| compound | space group | system | method | atomisation energy per atom [eV atom⁻¹] | expt. |
|---|---|---|---|---|---|
| rock-salt RbCl | Fm-3m | - | r²SCAN | 3.23 | cohesive energy 3.35 eV per atom (from formation heats) |
| Hg3Se2Br2 | C2/m | - | r²SCAN+rVV10 | 1.95 | - |
| zinc-blende ZnSe | F-43m, no. 216 | with r2SCAN cell and atomic positions | diffusion Monte Carlo | 2.75 | cohesive energy 2.58 eV per atom (heats of formation) |
| NaCl-type strontium sulfide | - | - | r²SCAN | 4.84 | cohesive energy 4.65 eV per atom (from formation heats) |
| monoclinic LiSrBO3 | P21/c, no. 14 | - | r²SCAN | 5.87 | - |
| chalcopyrite copper aluminum diselenide | - | - | r²SCAN | 3.89 | - |
| orthorhombic MoI2 (molybdenum diiodide) | Cmce, no. 64 | geometry from r2SCAN+U with rVV10 dispersion | diffusion Monte Carlo | 3.25 | - |
| cubic YPtSb (yttrium platinum antimonide) | F-43m, no. 216 | - | r²SCAN+rVV10 | 5.76 | - |
| Ba8Sn4S15 | Pca21 | - | r²SCAN+rVV10 | 4.63 | - |
| Ni | Fm-3m | - | r²SCAN | 4.65 | cohesive energy 101 kcal/mol (298 K) |
| melilite-type Sr2CdGe2OS6 | - | - | r²SCAN | 4.16 | - |
| ReCl3 | R-3m | on the r2SCAN+rVV10 structure | RPA | 3.57 | cohesive energy 3.65 eV per atom (heats of formation) |
| zinc-blende indium antimonide | - | - | r²SCAN+rVV10 | 2.92 | cohesive energy 128 kcal/mol (zincblende) |
| β-beryllium iodide | - | - | r²SCAN+rVV10 | 2.91 | BeI2 (phase not stated): cohesive energy 179.9 kcal/mol |
| cubic strontium germanate | - | - | r²SCAN+rVV10 | 5.44 | - |
| orthorhombic KGaSnSe4 | I222, no. 23 | - | r²SCAN | 3.27 | - |